First-principles data

Task: estimate the DFT-PBEsol result for the point defect Zn(Cu) in hexagonal SrCuP [P6₃/mmc, hexagonal] (1 in 8).
Answer: cell length a 4.052 angstrom, c-axis length 8.553 angstrom, mean dopant-site bond length (CN = 3) 2.375 angstrom and relative variation of the volume per atom 0.605 %

Q: What does PBE+D3(BJ) give for trigonal WMo₃S₆Se₂ [P3m1, trigonal]?
A: The cell length a is 3.181 angstrom and the c-axis length is 24.52 angstrom.

Q: What does DFT-PBEsol give for a sheet of Ga₃Te₂Se?
A: The cell length a is 3.970 angstrom, the b-axis length is 22.97 angstrom and the thickness between the outermost atoms is 5.506 angstrom.

Task: estimate the DFT-PBE result for Zr substituting for Ti in Ti3Pt3GeSi2 [P3] (1 in 9).
Answer: cell length a 6.523 angstrom, c-axis length 3.793 angstrom, mean dopant-site bond length (CN = 15) 3.027 angstrom and relative variation of the volume per atom 1.205 %

Task: estimate the DFT-PBE result for monoclinic HfZrN₂ [C2/m, monoclinic].
Answer: cell length a 10.70 angstrom, b-axis length 3.226 angstrom, c-axis length 5.605 angstrom, D_calc 10.39 g/cm3, average nearest-neighbor distance 2.265 angstrom and β (conventional cell) 100.1 °

Q: What does r2SCAN+rVV10 give for the point defect Se(S) (site 3 of 3) in monoclinic Mo₄S₃Te₅ [Cm, monoclinic] (1 in 6)?
A: The cell length a is 28.35 angstrom, the b-axis length is 3.406 angstrom, the c-axis length is 5.887 angstrom, the mean dopant-site bond length (CN = 3) is 2.548 angstrom and the relative variation of the volume per atom is 0.761 %.

Q: What does r2SCAN+D3(BJ) give for the point defect Br(S) (site 4 of 4) in trigonal TaWS₄ [P3̄m1, trigonal] (1 in 24)?
A: The cell length a is 3.248 angstrom, the c-axis length is 24.75 angstrom, the mean dopant-site bond length (CN = 3) is 2.652 angstrom and the relative variation of the volume per atom is 0.693 %.

Task: estimate the DFT-PBEsol result for rhombohedral AlIn₃SbAs₃ [R3m, rhombohedral].
Answer: cell length a 8.610 angstrom and c-axis length 10.58 angstrom

Task: estimate the DFT-r2SCAN result for the point defect Y(Mg) (site 2 of 2) in rhombohedral Mg₂Zn₅O₇ [R3m, rhombohedral] (1 in 6).
Answer: cell length a 3.265 angstrom, c-axis length 55.30 angstrom, mean dopant-site bond length (CN = 4) 2.136 angstrom and relative variation of the volume per atom 2.896 %

Task: estimate the DFT-PBE result for trigonal Ge₃Si [P3m1, trigonal].
Answer: cell length a 4.012 angstrom and c-axis length 6.591 angstrom

Task: estimate the DFT-PBE result for B substituting for Ga in GaAlN2 [P3m1] (1 in 9).
Answer: cell length a 3.138 angstrom, c-axis length 5.085 angstrom, mean dopant-site bond length (CN = 4) 1.663 angstrom and relative variation of the volume per atom -3.344 %

Q: What does DFT-PBEsol give for trigonal SrInAl₂Sb [P3m1, trigonal]?
A: The cell length a is 4.511 angstrom, the c-axis length is 7.807 angstrom, the D_calc is 4.564 g/cm3, the average nearest-neighbor distance is 2.826 angstrom and the mean nearest-neighbour (NN) distance of indium for a coordination number of 4 is 2.696 angstrom.

Task: estimate the DFT-PBEsol result for orthorhombic Fe₃CoPdNi [Amm2, orthorhombic].
Answer: cell length a 3.565 angstrom, b-axis length 3.639 angstrom, c-axis length 10.75 angstrom, D_calc 9.325 g/cm3, average nearest-neighbor distance 2.484 angstrom and shortest interatomic distance d_min 2.443 angstrom

Q: What does rev-vdW-DF2 give for CuSn3O4 [P4mm]?
A: The cell length a is 3.847 angstrom and the c-axis length is 9.006 angstrom.

Task: estimate the DFT-PBE result for the point defect S(P) in schreibersite (Fe₃P) (12.5% S).
Answer: cell length a 9.050 angstrom, c-axis length 4.369 angstrom, mean dopant-site bond length (CN = 9) 2.313 angstrom and relative variation of the volume per atom 0.034 %

Task: estimate the DFT-PBEsol result for monoclinic SnGe₃ [Cm, monoclinic].
Answer: cell length a 21.66 angstrom, b-axis length 4.153 angstrom and c-axis length 6.844 angstrom